[r2SCAN+rVV10] Cs1 N5 Zr4 (space group R-3m): incompressibility = 170 GPa
[DFT (r2SCAN)] Cs2ZnHfS4 (space group Fddd): formation energy per atom = -1.53 eV atom⁻¹
[r2SCAN+rVV10] Cs1 Li1 Se4 W1 (space group I-4): volume = 30.9 Å3/atom
[DFT-PBEsol] Ag2 Al1 Cd2 O12 V3(1 1 0) (space group Cc) (remark: may be polar): surface energy per unit area = 0.67 J/m^2
[DFT (r2SCAN)] Be4PaN4 (space group I41/amd) (remark: the magnetic order is undecided): net spin moment = 0.11 μ_B/atom
[r2SCAN+rVV10] Cs2Te2 (space group Cmmm): volume = 44.2 Å3/atom
[DFT (r2SCAN)] Ba2 Cd1 O5 Zr1 (space group Ima2): volume = 16.9 Å3/atom
[DFT (r2SCAN)] Ac3 Ge13 Ru4 (space group Pm-3n): volumetric mass density = 8.39 g/cm3, E_coh = 4.66 eV atom⁻¹, total density of states (TDOS) at E_F = 0.475 per eV per atom